Computed values

Formula, Symmetry, System, Method, Remark, Work function [eV]
tetragonal RuGeSi, P4/nmm, "(100) face, thickness t = 10.2 Å", HISS+SOC, doubtful, 5.00
tetragonal NbCuAl, I4mm, "(100) face, thickness t = 5.7 Å", HISS, -, 3.77
orthorhombic ScZnSn, Pnma, "(100) face, thickness t = 13.3 Å", HSEsol, -, 4.41
tetragonal Pt2AgGa2, P4/mbm, "(100) face, thickness t = 11.1 Å", HSE06, -, 4.99